Simulation summary

Crystal & Space group & Case & Functional & Result \\
\hline
CaCu2Si2 & I4/mmm & (103) facet & r²SCAN+rVV10 & γ_surf 1.40 J/m^2 \\
ordered CdSe0.5S0.5 & Pna21 & - & a fit to the RPA's screening (on r²SCAN's bands) & screening parameter 1.19 Å⁻¹ \\